Computed values

[r2SCAN-D4//ωB97X-D3(BJ)] the gas-phase dissociative ionization e⁻ + AlCl3(thf) → AlCl2(thf) + Cl⁺ + 2 e⁻, thf: tetrahydrofuran (remark: not checked against measurements): thermochemical threshold energy at 0 K = 18.31 eV